First-principles data

Ta2Mo3 (space group Fmmm), (010) surface, 6.9 Å film
functional: PBE
work function: 4.73 eV